Simulation summary

Sn7Au2Ca in I4/mmm, +0.75% uniaxial strain along [001] / r²SCAN / lattice parameter a 4.688 Å / unit-cell parameter c 23.92 Å / density 7.990 g/cm3 / mean nearest-neighbor separation 2.998 Å / d_min(Sn–first shell) 2.898 Å / longest Sn–X distance (X = first-shell neighbor) 3.429 Å
W4Te3Se5 in Cm / r2SCAN+D3(BJ) / cell volume per atom 22.5 Å³/atom
CaPb3Ge2O8 in C2, -0.5% uniaxial strain along [010] / r²SCAN / electron effective mass 1.29 m0
Pt3CoW2Ti2Si8 in C2/m / HSE06 / mean density of states in a window of roughly ±0.4 eV centred on EF 0.319 states/eV per atom
Ag3PSe4 in Pmn21, -1.5% biaxial strain in the (001) plane / PET-OMat-S+D3(BJ) (machine-learned potential) / total energy per atom referenced to zero strain 2.433 meV per atom / mean in-plane stress σ∥ (positive = tensile) -1.088 GPa
ScBaSiF in P4/nmm / PET-MAD-S 1.6 (machine-learned potential) / incompressibility 46 GPa
PtPd2Yb in P4/mmm, +0.8% biaxial strain in the (001) plane / HSE06 / mean magnitude of the group velocity on the Fermi surface 2.375 10⁵ m/s / total energy per atom referenced to zero strain 0.828 meV per atom / mean in-plane stress σ∥ (positive = tensile) 0.976 GPa
InGaPAs in Pmm2, at 2 GPa / QSGW / theoretical energy gap 1.64 eV
CdBa2N2 in I4/mmm, +0.5% uniaxial strain along [110] / r²SCAN / ⟨ε⊥⟩ -0.098 %
In2CuNi2 in P3m1 / HSE06 / cell volume per atom 16.0 Å³/atom
WPO5 in C2/c / PET-MAD-S 1.6 (machine-learned potential) (remark: doubtful: it relaxed to a cell whose proportions differ from the given one's by over 8%) / G_VRH 55.35 GPa / polycrystalline Young's modulus (Hill) 133.7 GPa / VRH Poisson's ratio 0.208 / longitudinal wave speed cL in a polycrystal 5.146 km s⁻¹ / shear sound speed (polycrystalline) 3.125 km s⁻¹ / Debye temperature from elastic wave velocities 444.9 K
GaAu6Ag2Sb in C2 / AM05 / mean density of states in a window of roughly ±0.2 eV centred on EF 0.279 states/eV per atom
FeLuSi in Pnma, on the lattice of ScFeSi / OFR2 / mean density of states in a window of roughly ±0.4 eV centred on EF 0.922 states/eV per atom
Rh3Ta in I4/mmm / GGA-PBEsol / second-order elastic constant C33 448.0 GPa / second-order elastic constant C44 195.8 GPa / VRH Poisson's ratio 0.271 / longitudinal wave speed cL in a polycrystal 5.912 km s⁻¹ / shear sound speed (polycrystalline) 3.312 km s⁻¹ / Debye temperature from elastic wave velocities 452.4 K
Sc4Se in Cmce / r2SCAN+rVV10 / mean density of states in a window of roughly ±0.2 eV centred on EF 1.192 states/eV per atom
PtZn2Ge in P63/mmc, +3% biaxial strain in the (0001) plane / HSE06 / theoretical energy gap 0.00 eV
Sn3SiS4Se4 in P2/m / r2SCAN+D3(BJ) / average distance from the Si site to its 6 nearest neighbors 2.456 Å
Al3Ga2InAs6 in R3 / GFN1-xTB (tight binding) / G_VRH 24.10 GPa / polycrystalline Young's modulus (Hill) 63.95 GPa / second-order elastic constant C11 98.03 GPa / second-order elastic constant C12 50.19 GPa / second-order elastic constant C13 34.85 GPa / second-order elastic constant C33 117.8 GPa
V2Cu6S4TeSe3 in Cm, +0.5% biaxial strain in the (001) plane / r²SCAN (remark: doubtful) / electron effective mass 1.60 m0
OsBa3Sb2O6 in P-3m1 / GGA-PBEsol / formation enthalpy -1.65 eV atom⁻¹
scrutinyite-type tin dioxide, -1.2% uniaxial strain along [001] / r²SCAN / strong-absorption onset (α = 10 μm⁻¹) 4.154 eV / optical reflectivity at a wavelength of 589 nm 12.49 % / n at 589 nm 2.093 / imaginary part of the refractive index at 589 nm 0.006 / n at 193 nm 2.256 / imaginary part of the refractive index at 193 nm 0.547; vs experiment: unstrained SnO2 (P42/mnm): refractive index = 2.1
lead cobalt tungstate in C2/m / GGA-PBEsol / theoretical energy gap 0.00 eV
PdRh4Si2 in R-3m / GGA-PBEsol (remark: without LO-TO splitting) / highest Γ-point phonon frequency 325 cm^-1
L12 Cu3Pt, -3% uniaxial strain along [110] / MACE-MPA-0 (machine-learned potential) / cell volume per atom 12.8 Å³/atom
4H-tin disulfide, +2% uniaxial strain along [11-20] / rev-vdW-DF2 / optical transition energy (median) 4.750 eV / total energy per atom referenced to zero strain 2.898 meV per atom / stress along the uniaxial loading direction (positive for tension) 2.028 GPa
MgCdS2 in P3m1, +1% biaxial strain in the (10-10) plane / r²SCAN / electron effective mass 0.22 m0
GaAlIn2Se6 in P1, +0.75% uniaxial strain along [001] / HSE06 / longest Se–X distance (X = first-shell neighbor) 2.649 Å
SnTiSr3O7 in I4mm / MACE-MPA-0+D3(BJ) (machine-learned potential) / cell volume per atom 13.7 Å³/atom
IrCdCsCl6 in P312 / HSEsol / cell volume per atom 31.0 Å³/atom
K2BaIrO5 in Immm, +1% biaxial strain in the (001) plane / GGA-PBEsol / cell volume per atom 15.8 Å³/atom
Hf2Ti2IrCu in P4/mmm, -1.2% biaxial strain in the (001) plane / vdW-DF-C09 / mean density of states in a window of roughly ±0.2 eV centred on EF 0.481 states/eV per atom
HfMo3V2N6 in P3m1 / MACE-MPA-0 (machine-learned potential) / formation enthalpy -0.70 eV atom⁻¹